Computed values

1. the aqueous cleavage of the Si-N bond of SiF3-N(SiH3)2 (a cluster model of silicon nitride) by H3PO4, no further explicit waters, etchant at 1 mol/L, associative path: ωB97M-V/SMD//B3LYP-D4 (remark: this method missed its lab check) electronic energy of the reactant complex relative to the isolated reactants -25.0 kJ/mol, TS1 electronic energy relative to the free reactants (Si-O bond forms) -28.0 kJ/mol, ΔE_elec of the first intermediate (adduct) vs. separated reactants -37.4 kJ/mol, electronic energy change from the isolated reactants to transition state 2 (hydrogen transfer) -5.5 kJ/mol, electronic energy of the adduct intermediate IM2 with respect to the separated reactants -50.5 kJ/mol, electronic energy of the third saddle point (Si-N breaking) relative to the separated-reactant limit -30.8 kJ/mol
2. Si–O bond rupture in Si(OH)₃-OH on reaction with H₃PO₄ in aqueous medium, 2 further explicit waters, etchant at 1 mol/L, associative path: ωB97M-V/SMD//B3LYP-D4 (remark: this method missed its lab check) electronic energy of the reactant complex relative to the isolated reactants -42.9 kJ/mol, TS1 electronic energy relative to the free reactants (Si-O bond forms) -10.9 kJ/mol, ΔE_elec of the first intermediate (adduct) vs. separated reactants -12.6 kJ/mol, electronic energy change from the isolated reactants to transition state 2 (hydrogen transfer) -6.0 kJ/mol, electronic energy of the adduct intermediate IM2 with respect to the separated reactants -22.0 kJ/mol, electronic energy of the third saddle point (Si-O breaking) relative to the separated-reactant limit -20.8 kJ/mol
3. aqueous-phase scission of the tungsten–oxygen bond in WO₂(OH)-OWO₂OH (a molecular model for WO₃) by the F⁻ ion, 6 further explicit waters, etchant at 1 mol/L, a path on which the metal first binds the new group: ωB97M-V/SMD//B3LYP-D4 (remark: this method missed its lab check; includes the metal's uptake of water; the metal may hold too few waters; forms with a further bridge, which can be much lower, were left out) electronic energy of the reactant complex relative to the isolated reactants -164.4 kJ/mol, TS1 electronic energy relative to the free reactants (W-F bond forms) -135.4 kJ/mol, ΔEel of the intermediate vs. separated reactants (scissile bond intact, new non-aqua ligand on the metal) -192.7 kJ/mol, electronic energy ΔE of the second TS (rupture of the W–O bond) measured from the separated reactants -135.7 kJ/mol, electronic energy of the product complex relative to the isolated reactants -147.2 kJ/mol
4. aqueous cleavage of the Si-N bond of Si(OPO(OH)2)(OH)2-NHSiH3 (a cluster model of nitride in phosphoric acid) by water (helped by NH3), 3 further explicit waters, etchant at 1 mol/L, associative path: ωB97M-V/SMD//B3LYP-D4 (remark: this method missed its lab check) electronic energy of the reactant complex relative to the isolated reactants -130.7 kJ/mol, TS1 electronic energy relative to infinitely separated reactants (Si-O bond forming, H transferring) -79.2 kJ/mol, electronic energy of INT (adduct) relative to infinitely separated reactants -141.5 kJ/mol, electronic energy ΔE of the second TS (rupture of the Si–N bond) measured from the separated reactants -127.7 kJ/mol, electronic energy of the product complex relative to the isolated reactants -155.7 kJ/mol